Formula & Symmetry & System & Functional & Remark & Result \\
\hline
fluorinated hexagonal wurtzite (P6_3mc) ZnO(10$\bar{1}$0) with 11.9 F/nm² & - & ligand transfer F* + TiCl4 → Cl* + TiFCl3, which hands Cl to a top Zn atom (originally bonded to 4 F and 1 O), A = 1.34 nm² per surface cell & RPBE//r2SCAN+rVV10 & not checked against measurements; a ligand has nearly transferred in the adsorbed state; the surface is metastable, as it has a lower form & E$_{ads}$ of the reactant prior to reaction (more negative = stronger binding) 1.25 eV \\
BH$_{3}$ on an initially clean TiO$_{2}$(101) surface, anatase polymorph & - & adsorbed as the whole molecule, 0.86 per square nanometre & r2SCAN+rVV10 & - & closest bonding distance of adsorbate H to surface Ti 1.89 Å; closest bonding distance of adsorbate B to surface O 1.49 Å; largest change in B–H bond distance upon adsorption 0.110 Å \\
the reaction SiHCl3* → SiHCl2* + Cl* on Mo(110) & - & - & harmonic transition-state theory on rev-vdW-DF2 & this method missed its lab check on barriers; the path may rise further; it probably has a faster way to split; only an estimate, as no saddle converged; further bonds break past the saddle & log₁₀ of the forward rate constant k$_{f}$ (s⁻¹) at 200 °C 10.7; log₁₀ of the forward rate constant k$_{f}$ (s⁻¹) at 300 °C 11.0; log₁₀ of the forward rate constant k$_{f}$ (s⁻¹) at 400 °C 11.2; lg(k$_{rev}$/s⁻¹) at 300 °C, site-normalised, unit coverages -13.7; base-10 logarithm of the reactive sticking coefficient at 300 °C -0.4 \\
diamond cubic Si & Fd-3m & As on Si's site next to Zn on Si's site, charge +1, spin 1, about C3v symmetry, nucleus: Zn with 3 Si at 2.43 to 2.44 Å and 1 As at 2.44 Å, part of the defect and with the most spin & PBEsol on HSE06 geometries & the ground state is unsure; probably depends on the cell's size & ⁶⁷Zn electric quadrupole coupling e²qQ/h 1.88 MHz; net spin within the atom's Voronoi cell 0.152 electrons \\
gaseous CoH2Cl & - & name: chlorodihydridocobalt & ωB97M-V//ωB97X-D3(BJ) & not checked against measurements; the double hybrid and the other functionals disagree; a ground state's spin is unsure; a species has a lower, rearranged form; spin-contaminated & ionization energy without geometry relaxation 9.60 eV \\
reaction in which aqueous peracetic acid oxidizes the germanium–hydrogen bond of the GeH$_{2}$(SiH$_{3}$)-H cluster model for SiGe & - & etchant conc. 1 M, single-step oxidation, 3 added explicit H₂O & ωB97M-V/C-PCM//B3LYP-D4 & this method missed its lab check; the change with temperature is unreliable; B3LYP-D4 and ωB97M-V disagree, so the saddle may be misplaced; probably too high, as this functional overestimates saddles with a long O-O bond; ωB97M-V's barriers for Ge and SiGe are far above those from measured etch rates & decadic logarithm of the Eyring–Polanyi rate per bond in s⁻¹ at 80 °C with etchant at 1 mol dm⁻³ -9.2 \\
an intermediate of the gas-phase ligand exchange TaI5 + AlCl3 → TaClI4 + AlCl2I & - & singlet, with both the old and the new bonds & r2SCAN-D4//ωB97X-D3(BJ) & not checked against measurements & relative enthalpy at 298 K (vs. separated reactants) -79.7 kJ/mol \\
reaction star-C4* → CCC* + C* on Al-terminated γ-TiAl(110) & - & star-C4: three bare carbon atoms around a fourth & rev-vdW-DF2 & - & d$_{TS}$(C–C) of the breaking bond 2.25 Å; magnitude of the imaginary frequency at the transition state in the rigid-slab approximation 356 cm^-1; Bader charge on the adsorbate in the transition state (net) -5.29 e; ZPE correction to the forward barrier -0.06 eV \\
breakup of surface-bound Si$_{3}$H$_{8}$ into surface-bound SiH$_{3}$SiH$_{2}$SiH$_{2}$ and H fragments on (021)-oriented, Si-terminated C49 TiSi$_{2}$ (crystal axes chosen so that a < c < b) & - & - & rev-vdW-DF2 & the barrier may be too low, as DFT didn't follow the whole path & Si–H distance in the transition state, breaking bond 2.09 Å; magnitude of the imaginary frequency at the transition state in the rigid-slab approximation 325 cm^-1; Bader charge on the adsorbate in the transition state (net) -0.92 e; ZPE correction to the forward barrier -0.08 eV \\
amorphous In-Ga oxide (In:Ga = 1:1) & - & O atom (bonded to 2 In and 2 Ga; 3.01 Å from the defect) at an O vacancy holding one H (charge -1; as H on metal; the missing O was bonded to 1 In and 2 Ga; nearest metals Ga at 1.9 Å, Ga at 2.0 Å, In at 2.2 Å, In at 3.1 Å and Ga at 3.2 Å) & r2SCAN & such values missed their lab check; a learned potential made the glass; it may ionize in a larger cell; metals trap two of the electrons, and in HSE06 such forms are almost never as stable as charge +1 & ¹⁷O quadrupolar coupling constant C_Q 3.22 MHz; quadrupolar asymmetry parameter η$_{Q}$ 0.09 \\
reactant complex (RC) for the ligand-exchange reaction Rh(CH$_{2}$CHCH$_{2}$)$_{3}$ + Al(CH$_{3}$)$_{2}$Cl → Rh(CH$_{2}$CHCH$_{2}$)$_{2}$Cl + Al(CH$_{2}$CHCH$_{2}$)(CH$_{3}$)$_{2}$ in the gas phase & - & multiplicity: singlet & r2SCAN-D4//ωB97X-D3(BJ) & not checked against measurements & relative enthalpy at 298 K (vs. separated reactants) -44.5 kJ/mol \\
polar orthorhombic ZrO$_{2}$ whose cation sites are 3.12% La and 3.12% Y, with 1.56% of the O sites vacant to compensate & - & 0 GPa, Zr$_{30}$LaYO$_{63}$ quasirandom supercell, single configuration, single domain, 1-axis on the long axis, 3-axis on the polarization vector as defined from cubic fluorite & r2SCAN & not checked against measurements & e$_{33}$ -1.51 C/m2; e$_{31}$ -1.72 C/m2; e$_{32}$ -1.97 C/m2; e$_{15}$ -0.28 C/m2; e$_{24}$ 0.67 C/m2 \\
gas-phase reaction Mg(OiPr)2 → Mg(OiPr) + OiPr & - & - & a collision-limit estimate on ωB97M-V//PBE0-D3(BJ) & not checked against measurements & log10(k∞,max/s⁻¹) at 200 °C -25.4; log10(k∞,max/s⁻¹) at 300 °C -17.6; log10(k∞,max/s⁻¹) at 400 °C -12.2 \\
the gas-phase reaction SnH3(NEtMe) → SnH4 + MeN=CHMe & - & - & ωB97M-V//PBE0-D3(BJ) & not checked against measurements & one-step enthalpy of the transition state relative to the reactants at 298 K 249.9 kJ/mol; Gibbs free energy of activation at 298 K and 1 bar (one step) 252 kJ/mol; Gibbs free energy of activation at 500 K and 1 bar (one step) 253 kJ/mol; Gibbs free energy of activation at 700 K and 1 bar (one step) 253 kJ/mol \\
SrHfO$_{3}$ with the perovskite structure & - & biaxially strained (001) film, ε = +3%, Pnma structure, a$_{pc}$ ≤ b$_{pc}$, single domain, clamped (constant strain), T = 0 K & PBEsol & not checked against measurements & out-of-plane ε$_{r}$ between E = −1 and +1 MV/cm 27.8; electric-field-induced polarisation normal to the film plane at 1 MV/cm 2.37 μC/cm2; energy-storage density W at 1 MV/cm normal to the film 1.18 J/cm³ \\
polar o-phase of HfO$_{2}$ (Pca2₁) & - & (111) film, equibiaxial strain 0% (tensile positive) & r2SCAN+rVV10 & - & density 10.560 g/cc; effective polar phonon frequency ω$_{eff}$ 312 cm^-1 \\